DFT results

According to rVV10, ordered W0.5Mo0.5S0.5Se1.5 (space group P21/m, No. 11) (remark: doubtful) has a mean electron mass of 0.80 electron masses.

At the LDA level, ordered InTe0.5Se0.5 (space group Cm, No. 8) shows a mean electron mass of 0.18 electron masses.

According to LDA, ordered Ba2SiTe3.5S0.5 (space group Pm, No. 6) has a mean electron mass of 0.50 electron masses.

At the PBEsol level, ordered In0.25Al0.75P0.75As0.25 (space group Pm, No. 6) shows a mean electron mass of 0.39 electron masses.

At the TASK level, Rb2CaZn2Se4 (space group C2/m) shows a mean electron mass of 0.51 electron masses.

According to vdW-DF-C09, Ge2AlTaO6 (space group R3, No. 146) has a mean electron mass of 1.64 electron masses.

According to r²SCAN+D3(BJ), ScInGa2O6 (space group Imm2) has a mean electron mass of 0.30 electron masses.

According to r2SCAN, Ga2Al3As3Sb2 (space group Imm2) has a mean electron mass of 0.13 electron masses.

According to r²SCAN+D3(BJ)-ATM, La3AgO6 (space group P2/m, No. 10) (remark: doubtful) has a mean electron mass of 1.49 electron masses.

According to PBEsol, Na3AgAl2B2S8 (space group C2, No. 5) has a mean electron mass of 0.29 electron masses.

According to r2SCAN, ordered Cd0.8Zn0.2S0.8Se0.2 (space group R3m, No. 160) has a mean electron mass of 0.15 electron masses.

At the r²SCAN+rVV10 level, ordered Mg0.4Zn0.6S0.8Te0.2 (space group R3m, No. 160) shows a mean electron mass of 0.20 electron masses.

According to vdW-DF3-opt2, KLiZnTe2 (space group I-4m2) has a mean electron mass of 0.16 electron masses.

According to r2SCAN, In2Al3GaP4As2 (space group C2, No. 5) (remark: doubtful) has a mean electron mass of 0.32 electron masses.

At the r2SCAN level, Tl2Cu2HfS4 (space group C2/m, No. 12) (remark: doubtful) shows a mean electron mass of 0.46 electron masses.

According to r2SCAN, Lu5Sc3C6 (space group P1) (remark: doubtful) has a mean electron mass of 0.22 electron masses.